DFT results

At the AMSET without the carriers' screening of phonons (r2SCAN's bands fitted to HSE06's, with spin-orbit coupling) level, cubic SnCs2Br6 (space group Fm-3m) shows a mobility of holes at 900 K by AMSET of 0.0 cm²/(V s), a peak power factor with holes at 900 K by AMSET of 1.0 μW/(cm K²), a Seebeck coefficient with 10¹⁹ holes per cm³ at 900 K by AMSET of 585 μV/K, a peak figure of merit with holes at 900 K for an assumed lattice of 0.09, a mobility of holes at 900 K by AMSET along the second-best axis of 0.0 cm²/(V s) and a rate at which polar phonons scatter holes in the pure crystal at 900 K of 2047.9 per ps.